Simulation summary

According to PBEsol+U, a neutral oxygen monovacancy (site 1 of 3) in Cr3KO8 (#2) (simulation box of 36 atoms) has a net spin magnetisation per cell of 11 μB and a highest spin moment of any atom of 2.797 μB. According to GGA-PBEsol, bismuth on the magnesium site in wurtzite-derived magnesium germanium nitride (sublattice concentration 1/8) has a net spin magnetisation per cell of 1 μB and a highest spin moment of any atom of 0.169 μB. At the GGA-PBEsol level, platinum on the aluminum site (site 2 of 2) in monocalcium aluminate (CaAl2O4) (#11) (Pt doping level: 6.25%) shows a net spin magnetisation per cell of 1 μB and a highest spin moment of any atom of 0.507 μB. At the rVV10 level, zinc on the boron site (site 2 of 2) in boron disulfide (BS2) (#14) (sublattice concentration 1/8) shows a net spin magnetisation per cell of 0.998 μB and a highest spin moment of any atom of 0.234 μB.